Calculated properties

Crystal, Symmetry, Case, Theory, Remark, Result
pristine (-111) facet of monoclinic-phase ZrO2, -, "ordered monolayer of the phosphonic acid C4H11O3P (R-PO(OH)2 → RPO3H* + H*, R = butyl, H* on a surface anion), 2.25 molecules/nm², 1 per cell", r2SCAN+rVV10 on rev-vdW-DF2 geometries, "not checked against measurements; protons moved, so the layer isn't quite the equation's product", "average reaction energy per adsorbate (uncoated surface and gas as reference, negative = favourable) -4.18 eV"
"SiOCN (amorphous, 11 at% H, model formula Si40O40N18C10H14)", -, "reaction Si-N + HF → Si-F + H-N of one molecule with one Si-N bond, at one Si–N bond (1.73 Å) chosen for its low-lying transition state, where the attacked Si has 3 O and 1 N neighbors and the leaving N has 1 H and 2 Si, at 116° and 116° to the bond", PBE0-D3(BJ) on r2SCAN+rVV10 geometries, the glass is a bond-switching model; the highest of 2 saddles, calculated Eg(Γ) at the transition state 6.08 eV
"SiOCH model surface of methylated a-SiO2 (2.8 Si-CH3/nm², 1.4 OH/nm²)", -, "reaction [C2H3O2]* + Ru(C6H6)(chd) → [C2H3O2]Ru(C6H6)* + chd (Ru(C6H6)(chd) = (benzene)(1,3-cyclohexadiene)ruthenium) at a full inhibitor layer of acetic acid (bound by AcOH + OH* → C2H3O2* + H2O; 0.7 per nm²), 1.45 nm² supercell, gas pressure 10 Pa", transition-state theory on r2SCAN+rVV10, "not checked against measurements; from a constrained structure, not a true saddle; one patch of a glass that a learned potential made; the products lie above the transition state; the separated products may be too high; the slab may have a lower form; with estimated vibrations", "base-10 logarithm of the per-site net rate in s⁻¹ at 150 °C, assuming no competing reactions -37.6; base-10 logarithm of the per-site net rate in s⁻¹ at 250 °C, assuming no competing reactions -30.1; base-10 logarithm of the per-site net rate in s⁻¹ at 350 °C, assuming no competing reactions -25.0"
amorphous phase of In-Ga-Zn-O with 5:1:6 cation stoichiometry, -, "O atom (neighbours Ga at 1.91 Å (which has 3 O), Zn at 1.96 Å (4 O), Zn at 2.02 Å (4 O), Zn at 2.05 Å (4 O); 2.48 Å from the defect) at an O vacancy (charge 0; the missing O was bonded to 1 In, 1 Ga and 2 Zn; nearest metals Ga at 1.5 Å, In at 2.0 Å, Zn at 2.1 Å, Zn at 2.8 Å and Zn at 2.9 Å)", r2SCAN with half a core hole, such values missed their lab check; a learned potential made the glass, "O K-edge onset energy relative to that of the same atom in the defect-free cell 0.09 eV; O K-edge XANES centroid shift (same atom, with defect minus without) 0.16 eV"
gas-phase dissociative ionization e⁻ + Hf(NMe2)(OH)2 → Hf(NMe2)(OH)⁺ + OH + 2 e⁻, -, -, ωB97M-V//ωB97X-D3(BJ), not checked against measurements, reaction threshold energy from thermochemistry at 0 K 11.58 eV
trigonal Cu2Al3, "P-3m1, No. 164", -, r2SCAN + spin-orbit coupling, not checked against measurements, ballistic conductance per unit area across the (0001) plane 0.540 ×10¹⁵ S/m²; ballistic conductance per unit area across the (10-10) plane 0.561 ×10¹⁵ S/m²; ballistic conductance per unit area across the (11-20) plane 0.554 ×10¹⁵ S/m²; ballistic conductance per unit area across the (10-11) plane 0.554 ×10¹⁵ S/m²; average Sharvin conductance per unit area over all plane orientations 0.537 ×10¹⁵ S/m²
gas-phase dissociative electron attachment e⁻ + CoMe(CO)4 → CoMe(CO)3⁻ + CO, -, -, r2SCAN-D4//ωB97X-D3(BJ), not checked against measurements; the double hybrid and the other functionals disagree, reaction threshold energy from thermochemistry at 0 K -0.27 eV
nitrogen substituting for oxygen in amorphous InGaZnO4 with a low density of 5.53 g/cm³, -, "n-type limit (EF at the CBM), chemical potentials set by ½N2 and ½O2, original first shell of the O site: Zn at 1.96 Å, In at 2.05 and 2.07 Å", HISS, "a learned potential made the glass; not checked against measurements, and a related check on crystals missed; one site in one model", E_f (q = -1) 3.64 eV
"freestanding (010)-oriented HfO2 thin film 6 cation layers thick, cut from the ferroelectric orthorhombic Pca2_1 phase", -, "top and bottom surfaces each with 1 NH replacing oxygen per 26 Å² cell, polar direction c", r2SCAN+rVV10, not checked against measurements, "cation interlayer relaxation Δd_1,2 vs. bulk (counted from the surface inward, top and bottom averaged) 8.7 %; cation interlayer relaxation Δd_2,3 vs. bulk (counted from the surface inward, top and bottom averaged) -0.3 %; cation interlayer relaxation Δd_3,4 vs. bulk (counted from the surface inward, top and bottom averaged) 0.1 %"
anatase polymorph of TiO2 with 1 O-site vacancy and substitution of 2 Ti by Al per 8 formula units, -, "lowest-energy configuration in the search, zero-stress geometry, symmetry P-1", r2SCAN+rVV10, not checked against measurements; the anatase cell is partly reconstructed; a lower form of the anatase cell exists, mean aluminum–ligand distance 1.819 angstrom; min. Al bond length 1.778 angstrom; CN_eff(Al) 4.8; maximum displacement d_max of Al from its ideal site 0.30 angstrom; mean titanium–ligand distance 1.931 angstrom; min. Ti bond length 1.778 angstrom
"dissociation step *cyclo[C(CH2CH3)(SiH2)CHCHCHCH] → *C5H4Et + *SiH2 on IrSi(011) (Si-terminated, axes b < a < c)", -, -, RPBE//rev-vdW-DF2, -, activation energy from the adsorbed reactant 1.05 eV
wurtzite Al0.67Sc0.33N with 16.7% B on the cation sublattice, -, "(0001) film biaxially strained by 0%, one Al24Sc16B8N48 SQS, P reversal in 48 f.u., lowest path found, path unconstrained", LDA, not checked against measurements, switching barrier Eb 58.3 meV per formula unit
the gas-phase dissociative ionization e⁻ + CH2(SiMe3)2 → CH2SiMe3 + SiMe3⁺ + 2 e⁻, -, parent molecule: bis(trimethylsilyl)methane, r2SCAN-D4//ωB97X-D3(BJ), not checked against measurements, reaction threshold energy from thermochemistry at 0 K 9.90 eV
bare Ru(0001) surface, -, "ordered monolayer of the phosphonic acid C10H6F17O3P (R-PO(OH)2 → RPO3* + H2, R = 1H,1H,2H,2H-perfluorodecyl), 2.65 molecules/nm², 1 per cell", BEEF-vdW on rev-vdW-DF2 geometries, this kind of calculation missed its lab check; such changes were mostly too negative, work-function modification Δϕ due to the coating 0.90 eV
β-Si3N4, -, "substitutional Hf impurity at the Si site (Hf_Si), M_tot = 0 μ_B at q = 0, M_tot = 1 μ_B at q = -1", r2SCAN, such values missed their lab check, emission FWHM at 0 K for hole capture in charge state -1 0.59 eV
reactant complex of the gas-phase reaction Mo(MeCp)(CO)(NO) + cyclo[NHSiH2NHSiH2] → MoH(cyclo[NSiH2NHSiH2])(MeCp)(CO)(NO), -, singlet; second reactant: a molecular model of a silazane ring of two Si; surface modeled: silicon nitride, PW6B95-D3(BJ)//ωB97X-D3(BJ), not checked against measurements; a structure keeps a stray imaginary mode, "H(298 K) − ΣH(free reactants, 298 K) -163.4 kJ/mol"
oxygen vacancy (V_O) close to the interface between amorphous HfO2 and amorphous In3GaZn2O8, -, "0.5 Å into the amorphous In3GaZn2O8 from interface 2, total charge 0, reaction: the O vacancy + H2 → 2 H on its cations", RPBE, one path at one site in one model; may include a change elsewhere in the stack; not checked against measurements, "Ea,rev 0.76 eV"
two-atom system of uncharged O and Ge in free space, -, most stable electronic state found within the spin-unrestricted approach, scalar-relativistic r2SCAN, -, ⟨S**2⟩ at r = 0.15 Å 2.00; ⟨S**2⟩ at r = 0.2 Å 2.00; ⟨S**2⟩ at r = 0.25 Å 2.00; ⟨S**2⟩ at r = 0.3 Å 0.00; ⟨S**2⟩ at r = 0.35 Å 0.00; ⟨S**2⟩ at r = 0.4 Å 0.00
gaseous CF2ClCF2Cl, -, "name: 1,2-dichlorotetrafluoroethane", CCSD(T)//ωB97X-D3(BJ), -, vertical IP 12.50 eV
the reaction Ni(tmeda)Cl2(g) + Si3H8(g) → NiSi2(s) + tmeda(g) + SiCl2(g) + 4 H2(g), -, tmeda: tetramethylethylenediamine, optB88-vdW//rev-vdW-DF2, "this method missed its lab check, putting depositions too far uphill", ΔE_elec of reaction -0.73 eV; reaction free energy at 200 °C with each gas at 1 bar -3.34 eV; reaction free energy at 300 °C with each gas at 1 bar -3.81 eV; reaction free energy at 400 °C with each gas at 1 bar -4.29 eV
hexagonal Ta5Ge3B, "P63/mcm, No. 193", structure optimized with r2SCAN, r2SCAN + spin-orbit coupling + Boltzmann transport with a constant mean free path, the same calculation in r2SCAN missed its lab check; a component's sign depends on the scattering that is assumed, "ordinary low-field Hall coefficient RH for B ∥ a at 295 K (negative for electrons) -2.99 ×10⁻¹⁰ m³/C; ordinary Hall coefficient R0 in the low-field limit (T = 295 K, H ∥ c, negative for electrons) 0.651 ×10⁻¹⁰ m³/C; directionally averaged low-field Hall coefficient R0 at T = 295 K -1.78 ×10⁻¹⁰ m³/C"
TiSi2, Fddd, "N migration by the interstitial mechanism, with a the shortest axis and c the longest, in the fastest direction, along [010], under 1 bar of N2, as if the solution stayed dilute and no compound formed", r2SCAN+rVV10 + harmonic transition-state theory on rescaled r2SCAN geometries and vibrations, not checked against measurements, log10 permeability in atoms/(m·s) at 100 °C -1.9; log10 permeability in atoms/(m·s) at 400 °C 6.9; log10 permeability in atoms/(m·s) at 800 °C 11.1
Mg, Im-3m, "(111) top surface, current in that plane and perpendicular to [10-1], single crystal with fully diffuse surfaces", r2SCAN + a Boltzmann size-effect model, not checked against measurements; the phonons aren't converged; the lattice has imaginary phonons at 295 K in one or more functionals, resistivity of a 5 nm wide square wire at 295 K 24.8 μΩ·cm; resistivity of a 10 nm wide square wire at 295 K 15.3 μΩ·cm; resistivity of a 20 nm wide square wire at 295 K 10.5 μΩ·cm
wurtzite Al0.75Sc0.25N with 8.33% Zn and 8.33% Ti on the cation sublattice, -, "no applied stress, one SQS realization with cell contents Al28Sc12Ti4Zn4N48", r2SCAN+rVV10, this method missed its lab check, optical dielectric constant normal to the c-axis 5.30; high-frequency dielectric constant parallel to the c axis 5.66